## Ga4N3As [P3m1], under uniaxial strain of +1.5% in the [1-100] direction
DFT-r2SCAN results
softest optical mode frequency at q = 0 (negative if unstable): 58.28 cm^-1

## Ir2CoNi [C2/m], +1.5% uniaxial strain along [100], other dimensions held
DFT-HSE06 results
net magnetization: 1.08 μ_B/atom

## NbGaN2 [P3m1]
DFT-r2SCAN results
D(E) averaged from about 0.2 eV below to about 0.2 eV above EF: 0.398 states/eV per atom
mean magnitude of the group velocity on the Fermi surface: 3.804 10⁵ m/s
direction-averaged Drude plasma frequency: 3.649 eV
in-plane Drude plasma frequency: 3.471 eV
Drude plasma frequency for light polarized along c: 3.981 eV
direction-averaged resistivity scaling figure of merit (ρ0λ): 15.48 10⁻¹⁶ Ω m²

## SrCa2As2 [P-3m1], biaxial ε∥ = +2.4%, (0001) plane
DFT-r2SCAN results
elastic strain energy: 7.828 meV per atom
⟨σ∥⟩ (tension positive): 1.642 GPa

## Ba4Sb3AsO14 [C2/m]
DFT-r2SCAN results
static dielectric constant: 23.0

## Cs2SrSe2O8 [R-3m]
DFT-PBEsol results
one-third of the trace of the high-frequency dielectric tensor: 2.963
zero-frequency electronic refractive index (directional average): 1.721
birefringence (ne − no): -0.009

## LuY4 [I4/m]
PET-OMAD-S (machine-learned potential) results
ΔHf: 0.08 eV per atom

## Ca2Ge2PAs3 [C2]
AK13 results
harmonic average of the effective mass of holes over crystal directions: 0.462 m_e

## HfSi2 [Cmcm], with the lattice vectors of NbSi2
PET-OMat-S (machine-learned potential) results
softest optical mode frequency at q = 0 (negative if unstable): 126.0 cm^-1

## ZrWGe2Si2 [C2/m]
DFT-r2SCAN results
dimensionless electron–phonon coupling λel-ph: 0.389
electronic MFP λe (T = 300 K): 8.842 nm

## tetragonal PbTiO3 [P4mm], +2.4% shear strain between [100] and [001]
DFT-PBEsol results
elastic strain energy: 1.321 meV per atom
shear stress: 1.423 GPa

## B2NP [I-42d]
DFT-PBEsol results
calculated band gap: 2.20 eV